Calculated properties

Formula & Space group & Case & Functional & Remark & Result \\
\hline
ScSiSe3 & R-3 & - & r2SCAN+rVV10 with HSE06 band edges & - & p type limit above valence band 0.70 eV; n type limit below conduction band -0.27 eV \\
Cd4Te3S(001) surface & Pmm2 & outermost layer a half layer of Cd, subsurface TeS, from the bulk band edges & r2SCAN+rVV10 & - & electron affinity 4.39 eV \\
C2H8Br3CuNO(001) surface & P-1 & outermost layer Br, subsurface H and Cu, from the bulk band edges & hybrid DFT (HSE06) & - & ionization energy 7.30 eV \\
zinc blende SiGe & F-43m & As replacing Si complexed with P replacing Si, ordered alloy structure & DFT (r2SCAN) & As_Si–P_Si can rearrange into a lower defect & lowest energy found relative to the nearest pair (charge +2, 5.55 Å apart) -0.07 eV \\